Calculated properties

Calculations on L12 MnNi3 [#221] with DFT (PBE) yield a net spin moment of 1.2 μ_B/atom. In the lab, MnNi3 (Pm-3m) shows a saturation moment per atom of 1.1 μB (Cu3Au type, 0 K, ordered).